| crystal | space group | case | functional | remark | result |
|---|---|---|---|---|---|
| PtCuZn$_{2}$(112) | I4/mmm, tetragonal | sites: 1 | RPA, on RPBE's structures | relaxed again to a volume 8% larger than its try's | H adsorption energy (RPA) -0.20 eV |
| Ni$_{2}$SnTe$_{3}$(001) | P2$_{1}$, monoclinic | sites: 1 | RPA, on RPBE's structures | - | H adsorption energy (RPA) 0.07 eV; CO adsorption energy E$_{ads}$ calculated within the random-phase approximation (RPA) -0.62 eV; RPA adsorption energy of H relative to that of CO 0.68 eV |
| ZnNb$_{4}$S$_{8}$(0001) | P6$_{3}$/mmc, hexagonal | sites: 1 | RPA, on RPBE's structures | - | H adsorption energy (RPA) -0.58 eV |
| ScTaC$_{2}$(10$\bar{1}$4) | R$\bar{3}$m, rhombohedral | sites: 1 | RPA, on RPBE's structures | - | H adsorption energy (RPA) -0.62 eV |
| half-Heusler MgNiSb(110) | - | sites: 1 | RPA, on RPBE's structures | - | H adsorption energy (RPA) -0.46 eV |